First-principles data

TlYSe2 [P63/mmc] was studied in r2SCAN+rVV10, where its ρ equals 6.48 g/cc and its cohesive energy per atom equals 4.59 eV per atom. In experiments on TlYSe2 (monoclinic), the density is 6.34 g/cm³ (X-ray). tetragonal Be2CuPt [No. 139] was studied in PBEsol, where its ρ equals 10.97 g/cc and its D(E_F) equals 0.31 per eV per atom. Within PBEsol, BaBi2Sb [P4/mmm] is found to have a ρ of 8.95 g/cc and a D(E_F) of 0.52 per eV per atom. tetragonal copper tungsten selenide [No. 121] was studied in r2SCAN+D4, where its ρ equals 6.26 g/cc and its energy relative to the most stable decomposition products equals -11 meV per atom. rhombohedral perovskite cesium trichlorogermanate was studied in r2SCAN+rVV10, where its ρ equals 3.37 g/cc, its energy relative to the most stable decomposition products equals -16 meV per atom and its cohesive energy per atom equals 3.35 eV per atom. When CsGeCl3 (hexagonal) is measured, the density is 3.15 g/cm³ (298 K). Within r2SCAN+rVV10, orthorhombic Cs2GeI4 [No. 42] is found to have a ρ of 4.35 g/cc, an energy relative to the most stable decomposition products of 14 meV per atom and a cohesive energy per atom of 2.80 eV per atom. Within r²SCAN, orthorhombic MoNbCsO6 [No. 46] is found to have a ρ of 4.88 g/cc, an energy relative to the most stable decomposition products of -15 meV per atom and a cohesive energy per atom of 5.81 eV per atom. tetragonal YSbTe [No. 129] was studied in rev-vdW-DF2, where its ρ equals 6.71 g/cc, its energy relative to the most stable decomposition products equals 11 meV per atom and its D(E_F) equals 0.25 per eV per atom.